Computed values

Task: estimate the HSE06 result for Ta on Sn's site next to a vacancy of Sn in rutile SnO2 [P42/mnm] (charge -2, spin 1/2, about C1 symmetry, nucleus: Sn with 6 O at 2.02 to 2.08 Å, 2.07 Å from the atom with the most spin) (remark: the isotropic part lacks core polarization).
Answer: isotropic ¹¹⁹Sn hyperfine coupling constant A<sub>iso</sub> 241 MHz and ¹¹⁹Sn dipolar hyperfine coupling T (A∥ = a<sub>iso</sub> + 2T) 5.45 MHz